WCu4 [No. 12] was studied in r2SCAN, where its c equals 10.57 Å, its density ρ equals 11.44 g/cm3, its average nearest-neighbor distance ⟨d_NN⟩ equals 2.532 Å and its average nearest-neighbor distance around W (CN = 12) equals 2.680 Å.

Within rev-vdW-DF2, AuCuCl6 [No. 148] is found to have a formation energy from the elements of -0.4 eV per atom.

Hg4SSeTe2 [No. 121] (+1.2% strain applied along the [110] axis) was studied in r2SCAN (remark: without LO-TO splitting), where its highest optical phonon frequency at Γ equals 226 cm-1.

Within PET-OMat-S (machine-learned potential), MgSbSe2Br [No. 12] is found to have an atomic volume of 27 A^3/atom.

Within PBEsol, Ti2FeIr2NiAl2 [P-4m2] is found to have a mean density of states in a window of roughly ±0.2 eV centred on E_F of 0.558 states/eV per atom, a modulus of rigidity (Hill average) of 92.99 GPa, a Young's modulus (Voigt–Reuss–Hill average) of 244.8 GPa, an elastic constant C11 of 366.4 GPa, an elastic constant C12 of 116.9 GPa and an elastic constant C13 of 184.1 GPa.

Within LCBOP (force field), C [Fd-3m] (+2.4% uniaxial strain along [111], other dimensions held) is found to have an E(ε) − E(0) of 11.83 meV per atom and a uniaxial tensile stress (negative in compression) of 27.89 GPa.

ZnPd2Cu [No. 225] ((110)-plane biaxial strain: +0.8%) was studied in r2SCAN, where its softest optical mode frequency at q = 0 (negative if unstable) equals 151.8 cm-1.

SrLa3Al8 [P3m1] was studied in HSE06, where its calculated band gap equals 0.0 eV.

Within r2SCAN, Pb3SnS4 [No. 166] is found to have a softest optical mode frequency at q = 0 (negative if unstable) of -39.66 cm-1.

AgPt [No. 129] was studied in HSE12, where its softest optical mode frequency at q = 0 (negative if unstable) equals 76.37 cm-1.

Ga6PAs5 [No. 21] was studied in PBEsol (remark: doubtful), where its ε_s equals 15.

ordered Hf0.5Ti0.5Au [No. 99] (external pressure of 7.5 GPa) was studied in PET-OMat-S (machine-learned potential) (remark: without LO-TO splitting), where its highest optical phonon frequency at Γ equals 261 cm-1.